First-principles data

Q: What does r²SCAN shifted to the HSE06 gap give for rhombohedral Ba2AlRuO6 (R-3m)?
A: The static refractive index n(0) is 2.28, the ε∞ is 5.19, the refractive index at 589 nm is 2.46, the long-wavelength birefringence is 0.110, the refractive-index anisotropy at 589 nm is 0.190 and the direct optical absorption onset E_onset at 1 μm⁻¹ is 2.78 eV.

Task: estimate the r²SCAN+rVV10 shifted to the HSE06 gap result for tetragonal AuInS2 (I-42m).
Answer: static refractive index n(0) 2.49, ε∞ 6.18, refractive index at 589 nm 2.64, long-wavelength birefringence 0.025, refractive-index anisotropy at 589 nm 0.007 and Abbe number (νd) 13

Task: estimate the r²SCAN shifted to the HSE06 gap result for tetragonal AgZn2F6 (P4_2/mnm).
Answer: static refractive index n(0) 1.71, ε∞ 2.92, refractive index at 589 nm 1.82, long-wavelength birefringence 0.099, refractive-index anisotropy at 589 nm 0.173 and direct optical absorption onset E_onset at 1 μm⁻¹ 2.57 eV

Task: estimate the r²SCAN+rVV10 shifted to the HSE06 gap result for tetragonal Ba2AmS6 (P4_2/nmc).
Answer: static refractive index n(0) 2.98, ε∞ 8.85, refractive index at 589 nm 1.66, long-wavelength birefringence 0.326, refractive-index anisotropy at 589 nm 0.685 and direct optical absorption onset E_onset at 1 μm⁻¹ 0.98 eV

Q: What does r²SCAN+rVV10 shifted to the HSE06 gap give for monoclinic Ag2HgI3Br (Cm)?
A: The static refractive index n(0) is 2.22, the ε∞ is 4.93, the refractive index at 589 nm is 2.50, the long-wavelength birefringence is 0.139, the refractive-index anisotropy at 589 nm is 0.263 and the direct optical absorption onset E_onset at 1 μm⁻¹ is 2.12 eV.

Task: estimate the r²SCAN shifted to the HSE06 gap result for monoclinic CuInZrSe3 (P2_1/m).
Answer: static refractive index n(0) 3.24, ε∞ 10.5, refractive index at 589 nm 3.86, long-wavelength birefringence 0.168, refractive-index anisotropy at 589 nm 0.492 and direct optical absorption onset E_onset at 1 μm⁻¹ 1.24 eV

Task: estimate the r²SCAN+rVV10 shifted to the HSE06 gap result for monoclinic C12H8CuI2N2O4 (P2_1/c).
Answer: static refractive index n(0) 1.80, ε∞ 3.25, refractive index at 589 nm 1.85, long-wavelength birefringence 0.302, refractive-index anisotropy at 589 nm 0.341 and Abbe number (νd) 23

Q: What does r²SCAN+rVV10 shifted to the HSE06 gap give for rhombohedral Ga2S3 (R-3m)?
A: The static refractive index n(0) is 2.92, the ε∞ is 8.50, the refractive index at 589 nm is 3.01, the long-wavelength birefringence is 0.013, the refractive-index anisotropy at 589 nm is 0.097 and the direct optical absorption onset E_onset at 1 μm⁻¹ is 1.50 eV.
When Ga2S3 (β, monoclinic, Cc) is measured, the size of the birefringence is 0.0239 (single crystal). When Ga2S3 (γ, F-43m) is measured, the electronic permittivity is 5.8 (298 K, infrared reflectivity).

Q: What does r²SCAN+rVV10 shifted to the HSE06 gap give for monoclinic C6H8N4O6S2 (C2/c)?
A: The static refractive index n(0) is 1.74, the ε∞ is 3.02, the refractive index at 589 nm is 1.77, the long-wavelength birefringence is 0.277, the refractive-index anisotropy at 589 nm is 0.299 and the Abbe number (νd) is 35.

Q: What does r²SCAN shifted to the HSE06 gap give for monoclinic Na3GaRh2O6 (C2/m)?
A: The static refractive index n(0) is 2.10, the ε∞ is 4.43, the refractive index at 589 nm is 2.17, the long-wavelength birefringence is 0.227, the refractive-index anisotropy at 589 nm is 0.259 and the Abbe number (νd) is 23.

Q: What does r²SCAN+rVV10 shifted to the HSE06 gap give for C14H18Cl2N2 (C2)?
A: The static refractive index n(0) is 1.76, the ε∞ is 3.11, the refractive index at 589 nm is 1.81, the long-wavelength birefringence is 0.191, the refractive-index anisotropy at 589 nm is 0.219 and the Abbe number (νd) is 26.

Q: What does r²SCAN+rVV10 shifted to the HSE06 gap give for Cs2Se5 (P212121)?
A: The static refractive index n(0) is 2.35, the ε∞ is 5.53, the refractive index at 589 nm is 2.82, the long-wavelength birefringence is 0.147, the refractive-index anisotropy at 589 nm is 0.129 and the direct optical absorption onset E_onset at 1 μm⁻¹ is 1.77 eV.

Task: estimate the r²SCAN shifted to the HSE06 gap result for triclinic Ba4MnN4 (P-1).
Answer: static refractive index n(0) 3.74, ε∞ 14.0, refractive index at 589 nm 2.46, long-wavelength birefringence 0.614, refractive-index anisotropy at 589 nm 0.751 and direct optical absorption onset E_onset at 1 μm⁻¹ 0.67 eV

Q: What does r²SCAN shifted to the HSE06 gap give for monoclinic Na3Sr2SbO6 (C2/m)?
A: The static refractive index n(0) is 1.74, the ε∞ is 3.04, the refractive index at 589 nm is 1.77, the long-wavelength birefringence is 0.043, the refractive-index anisotropy at 589 nm is 0.046 and the Abbe number (νd) is 34.

Task: estimate the r²SCAN+rVV10 shifted to the HSE06 gap result for tetragonal Na4USe5 (I4/m).
Answer: static refractive index n(0) 2.62, ε∞ 6.88, refractive index at 589 nm 2.79, long-wavelength birefringence 0.069, refractive-index anisotropy at 589 nm 0.739 and direct optical absorption onset E_onset at 1 μm⁻¹ 1.69 eV

Task: estimate the r²SCAN shifted to the HSE06 gap result for monoclinic YSc3O6 (P2_1/m).
Answer: static refractive index n(0) 2.04, ε∞ 4.17, refractive index at 589 nm 2.08, long-wavelength birefringence 0.067, refractive-index anisotropy at 589 nm 0.071 and Abbe number (νd) 39

Q: What does r²SCAN+U shifted to the HSE06 gap give for monoclinic Na3FeO4 (P2/c)?
A: The static refractive index n(0) is 2.34, the ε∞ is 5.47, the refractive index at 589 nm is 2.70, the long-wavelength birefringence is 0.309, the refractive-index anisotropy at 589 nm is 0.538 and the direct optical absorption onset E_onset at 1 μm⁻¹ is 2.54 eV.

Task: estimate the r²SCAN+rVV10 shifted to the HSE06 gap result for orthorhombic Cs2SeS2 (Cmc2_1).
Answer: static refractive index n(0) 2.07, ε∞ 4.29, refractive index at 589 nm 2.24, long-wavelength birefringence 0.339, refractive-index anisotropy at 589 nm 0.453 and direct optical absorption onset E_onset at 1 μm⁻¹ 2.23 eV

Task: estimate the r²SCAN shifted to the HSE06 gap result for low-temperature LiGaSi2O6 clinopyroxene.
Answer: static refractive index n(0) 1.67, ε∞ 2.79, refractive index at 589 nm 1.68, long-wavelength birefringence 0.009, refractive-index anisotropy at 589 nm 0.009 and Abbe number (νd) 76

Task: estimate the r²SCAN shifted to the HSE06 gap + spin-orbit coupling result for tetragonal Rb2PoBr2Cl4 (I4/m).
Answer: static refractive index n(0) 2.01, ε∞ 4.04, refractive index at 589 nm 2.17, long-wavelength birefringence 0.158, refractive-index anisotropy at 589 nm 0.259 and Abbe number (νd) 5.9

Task: estimate the r²SCAN shifted to the HSE06 gap result for orthorhombic BaAg2Nb2O7 (Imm2).
Answer: static refractive index n(0) 2.23, ε∞ 4.96, refractive index at 589 nm 2.32, long-wavelength birefringence 0.122, refractive-index anisotropy at 589 nm 0.163 and Abbe number (νd) 17

Q: What does r²SCAN+rVV10 shifted to the HSE06 gap give for C12H5N5O2S6 (P-1)?
A: The static refractive index n(0) is 2.41, the ε∞ is 5.83, the refractive index at 589 nm is 2.37, the long-wavelength birefringence is 0.440, the refractive-index anisotropy at 589 nm is 1.706 and the direct optical absorption onset E_onset at 1 μm⁻¹ is 0.87 eV.

Task: estimate the r²SCAN+rVV10 shifted to the HSE06 gap result for trigonal Mg3Bi2.
Answer: static refractive index n(0) 3.96, ε∞ 15.7, refractive index at 589 nm 4.91, long-wavelength birefringence 0.357, refractive-index anisotropy at 589 nm 0.073 and direct optical absorption onset E_onset at 1 μm⁻¹ 0.78 eV

Q: What does r²SCAN shifted to the HSE06 gap give for BaAl2O4 (Ama2)?
A: The static refractive index n(0) is 1.67, the ε∞ is 2.77, the refractive index at 589 nm is 1.68, the long-wavelength birefringence is 0.010, the refractive-index anisotropy at 589 nm is 0.011 and the Abbe number (νd) is 57.
Experiment gives BaAl2O4 (P63) a refractive index of 1.683 (at 589 nm).

Task: estimate the r²SCAN shifted to the HSE06 gap result for trigonal KNaCu2Se2 (P-3m1).
Answer: static refractive index n(0) 2.49, ε∞ 6.19, refractive index at 589 nm 2.61, long-wavelength birefringence 0.572, refractive-index anisotropy at 589 nm 0.606 and direct optical absorption onset E_onset at 1 μm⁻¹ 1.26 eV

Q: What does r²SCAN+rVV10 shifted to the HSE06 gap give for tetragonal ErAgTe2 (P-42_1m)?
A: The static refractive index n(0) is 3.08, the ε∞ is 9.50, the refractive index at 589 nm is 3.74, the long-wavelength birefringence is 0.088, the refractive-index anisotropy at 589 nm is 0.052 and the direct optical absorption onset E_onset at 1 μm⁻¹ is 1.95 eV.

Task: estimate the r²SCAN+rVV10 shifted to the HSE06 gap result for monoclinic C8H10O5 (P2_1).
Answer: static refractive index n(0) 1.66, ε∞ 2.76, refractive index at 589 nm 1.69, long-wavelength birefringence 0.131, refractive-index anisotropy at 589 nm 0.154 and Abbe number (νd) 38

Q: What does r²SCAN shifted to the HSE06 gap + spin-orbit coupling give for Bi2O2(SO3) (P1)?
A: The static refractive index n(0) is 2.28, the ε∞ is 5.22, the refractive index at 589 nm is 2.40, the long-wavelength birefringence is 0.157, the refractive-index anisotropy at 589 nm is 0.225 and the Abbe number (νd) is 14.

Task: estimate the r²SCAN+rVV10 shifted to the HSE06 gap result for orthorhombic Ca2SiSe4 (Ama2).
Answer: static refractive index n(0) 2.37, ε∞ 5.64, refractive index at 589 nm 2.50, long-wavelength birefringence 0.049, refractive-index anisotropy at 589 nm 0.054 and Abbe number (νd) 15

Task: estimate the r²SCAN+rVV10 shifted to the HSE06 gap result for Rb4TlCl5 (I4/m).
Answer: static refractive index n(0) 1.66, ε∞ 2.75, refractive index at 589 nm 1.69, long-wavelength birefringence 0.010, refractive-index anisotropy at 589 nm 0.014 and Abbe number (νd) 31

Task: estimate the r²SCAN shifted to the HSE06 gap result for CsPaGeO5 (C2/c).
Answer: static refractive index n(0) 1.83, ε∞ 3.33, refractive index at 589 nm 1.85, long-wavelength birefringence 0.051, refractive-index anisotropy at 589 nm 0.053 and Abbe number (νd) 40

Task: estimate the r²SCAN shifted to the HSE06 gap + spin-orbit coupling result for rhombohedral LiPb2GaBr6 (R3).
Answer: static refractive index n(0) 2.22, ε∞ 4.94, refractive index at 589 nm 2.40, long-wavelength birefringence 0.016, refractive-index anisotropy at 589 nm 0.018 and direct optical absorption onset E_onset at 1 μm⁻¹ 2.51 eV